{"compound": "Ga4BPAs4", "space_group": "Imm2", "system": "+2% biaxial strain in the (100) plane", "method": "vdW-DF3-opt2", "energy relative to the unstrained structure [meV per atom]": 7.855, "average of the two in-plane principal stresses (tension taken as positive) [GPa]": 3.212}
{"compound": "AuCuBr6", "space_group": "R-3", "system": "-3% biaxial strain in the (0001) plane", "method": "PET-OMat-S (machine-learned potential)", "energy relative to the unstrained structure [meV per atom]": 2.648, "average of the two in-plane principal stresses (tension taken as positive) [GPa]": -0.520}
{"compound": "Al2 O6 Sr3", "space_group": "I4/mmm, no. 139", "system": "-1.2% biaxial strain in the (100) plane", "method": "rigid-ion Morse (force field)", "energy relative to the unstrained structure [meV per atom]": 1.171, "average of the two in-plane principal stresses (tension taken as positive) [GPa]": -1.235}
{"compound": "Ga1 In3 P3 Sb1", "space_group": "Cm, no. 8", "system": "+3% uniaxial strain along [010], other dimensions held", "method": "PET-OMAD-S (machine-learned potential)", "energy relative to the unstrained structure [meV per atom]": 6.426, "σ_uniaxial (tensile > 0) [GPa]": 2.643}
{"compound": "87R-SiC", "space_group": "R3m", "system": "+1.5% uniaxial strain along [1-100], other dimensions held", "method": "r2SCAN meta-GGA", "energy relative to the unstrained structure [meV per atom]": 3.714, "σ_uniaxial (tensile > 0) [GPa]": 7.604}
{"compound": "SbS", "space_group": "P-3m1", "system": "+1% biaxial strain in the (0001) plane", "method": "rVV10", "energy relative to the unstrained structure [meV per atom]": 1.435, "average of the two in-plane principal stresses (tension taken as positive) [GPa]": 0.864}
{"compound": "Co4NiCu3", "space_group": "R-3m", "system": "+1% biaxial strain in the (10-10) plane", "method": "PET-OMat-S (machine-learned potential)", "energy relative to the unstrained structure [meV per atom]": 2.019, "average of the two in-plane principal stresses (tension taken as positive) [GPa]": 2.845}
{"compound": "Cu3Au-type PdCu3", "system": "+0.75% uniaxial strain along [110]", "method": "PET-OMat-S (machine-learned potential)", "energy relative to the unstrained structure [meV per atom]": 0.337, "σ_uniaxial (tensile > 0) [GPa]": 1.117}
{"compound": "C1 N2 Nb1 W2", "space_group": "Amm2, no. 38", "system": "-2% uniaxial strain along [100]", "method": "MACE-MPA-0 (machine-learned potential)", "energy relative to the unstrained structure [meV per atom]": 7.637, "σ_uniaxial (tensile > 0) [GPa]": -11.73}
{"compound": "ordered Mg0.25Hg0.75S", "space_group": "R3m, no. 160", "system": "+1.5% biaxial strain in the (11-20) plane", "method": "SevenNet-0 (machine-learned potential)", "energy relative to the unstrained structure [meV per atom]": 2.465, "average of the two in-plane principal stresses (tension taken as positive) [GPa]": 1.038}
{"compound": "C3 Si7", "space_group": "Cm, no. 8", "system": "+2.4% biaxial strain in the (001) plane, other dimensions held", "method": "GFN1-xTB (tight binding)", "energy relative to the unstrained structure [meV per atom]": 16.41, "average of the two in-plane principal stresses (tension taken as positive) [GPa]": 7.059}
{"compound": "Al8 Nb1 Ti3", "space_group": "Cm, no. 8", "system": "+2% uniaxial strain along [010], other dimensions held", "method": "MACE-MPA-0 (machine-learned potential)", "energy relative to the unstrained structure [meV per atom]": 3.573, "σ_uniaxial (tensile > 0) [GPa]": 3.535}
{"compound": "Nb2 Rh1 Ta3", "space_group": "P4/mmm, no. 123", "system": "+1.5% biaxial strain in the (001) plane, other dimensions held", "method": "MACE-MPA-0 (machine-learned potential)", "energy relative to the unstrained structure [meV per atom]": 11.71, "average of the two in-plane principal stresses (tension taken as positive) [GPa]": 6.810}
{"compound": "B4 Fe2 Mo1", "space_group": "Immm, no. 71", "system": "-1% biaxial strain in the (001) plane", "method": "MACE-MPA-0 (machine-learned potential)", "energy relative to the unstrained structure [meV per atom]": 3.106, "average of the two in-plane principal stresses (tension taken as positive) [GPa]": -6.226}
{"compound": "C7H8N4Te", "space_group": "P2_1, no. 4", "system": "-1% biaxial strain in the (010) plane", "method": "MACE-MPA-0+D3(BJ) (machine-learned potential)", "energy relative to the unstrained structure [meV per atom]": 0.182, "average of the two in-plane principal stresses (tension taken as positive) [GPa]": -0.288}
{"compound": "Ag1 Cu4 Pt3", "space_group": "Pmm2, no. 25", "system": "-2% uniaxial strain along [010]", "method": "PET-MAD-S 1.6 (machine-learned potential)", "energy relative to the unstrained structure [meV per atom]": 1.304, "σ_uniaxial (tensile > 0) [GPa]": -1.472}
{"compound": "Ga7 Pt2 Sc1", "space_group": "I4/mmm, no. 139", "system": "-2.4% biaxial strain in the (110) plane", "method": "SevenNet-0 (machine-learned potential)", "energy relative to the unstrained structure [meV per atom]": 3.136, "average of the two in-plane principal stresses (tension taken as positive) [GPa]": -1.066}
{"compound": "Ge4 O9 Pb1", "space_group": "C2, no. 5", "system": "+1.2% uniaxial strain along [100]", "method": "DFT (PBEsol)", "energy relative to the unstrained structure [meV per atom]": 0.683, "σ_uniaxial (tensile > 0) [GPa]": 1.470}
{"compound": "Ni1 Pt3", "space_group": "P4/mmm, no. 123", "system": "-0.8% uniaxial strain along [001]", "method": "EAM (force field)", "energy relative to the unstrained structure [meV per atom]": 0.269, "σ_uniaxial (tensile > 0) [GPa]": -0.779}
{"compound": "Al5 As7 Ga3 P1", "space_group": "Pm, no. 6", "system": "+0.8% uniaxial strain along [001]", "method": "PET-OMAD-S (machine-learned potential)", "energy relative to the unstrained structure [meV per atom]": 0.520, "σ_uniaxial (tensile > 0) [GPa]": 0.910}
{"compound": "As4Te3S3", "space_group": "Cm", "system": "-1.2% biaxial strain in the (001) plane", "method": "MACE-MPA-0+D3(BJ) (machine-learned potential)", "energy relative to the unstrained structure [meV per atom]": 1.206, "average of the two in-plane principal stresses (tension taken as positive) [GPa]": -0.639}
{"compound": "Ca1 K1 Nb2 O6", "space_group": "Cmmm, no. 65", "system": "+3% shear strain between [010] and [001]", "method": "SevenNet-0 (machine-learned potential)", "energy relative to the unstrained structure [meV per atom]": 2.174, "shear stress component [GPa]": 1.778}
{"compound": "Au1 Ni2 Pt2 Sc1", "space_group": "Imm2, no. 44", "system": "+1.6% biaxial strain in the (001) plane", "method": "PET-MAD-S 1.6 (machine-learned potential)", "energy relative to the unstrained structure [meV per atom]": 5.422, "average of the two in-plane principal stresses (tension taken as positive) [GPa]": 3.476}
{"compound": "NbW7", "space_group": "P4/mmm", "system": "+2.4% uniaxial strain along [110]", "method": "SevenNet-0 (machine-learned potential)", "energy relative to the unstrained structure [meV per atom]": 3.615, "σ_uniaxial (tensile > 0) [GPa]": 2.953}